## cubic ordered Mg₀.₁₂₅Zn₀.₈₇₅Se in F4̄3m, #216, oxygen interstitial defect, an ordered alloy
HSE results
remark: a lower state may be missing; the host's gap may be too narrow; this method missed its lab check
transition level above valence band (0/-2): 1.73 eV
transition level below conduction band (0/-2): 0.77 eV

## 2H-CdSe (P6₃mc) with I substituting for 2.78% of the Se, 4.9×10²⁰ cm⁻³, periodic array of neutral dopants, at the undoped r2SCAN+rVV10 lattice, no spin-orbit coupling
r²SCAN results
remark: not checked against measurements
Fermi level above the conduction band edge (undoped host with as many electrons in jellium): 1.100 eV

## sinoite (disilicon dinitride oxide), silicon-site bismuth, net spin 0 μB at charge -1 and 1 μB at charge -2
r²SCAN + one-dimensional multiphonon theory with HSE06 coupling results
remark: it has rearranged away from the named sites; one charge is never the lowest (negative U); such values missed their lab check badly, and real capture can be far faster
direct multiphonon capture cross-section at 300 K (electron capture at charge -1): 1.5e-22 cm²

## reaction HCOOH* → CHOH* + O* on Ir(111) precovered with 1.9 hfac per nm², 1.61 nm² cell, hfac: hexafluoroacetylacetonate
r²SCAN+rVV10//rev-vdW-DF2 results
remark: the same calculation in rev-vdW-DF2 missed its lab check on clean surfaces' barriers; any barrier to entering the layer is left out
energy of the transition state relative to the gas-phase reactant: -0.12 eV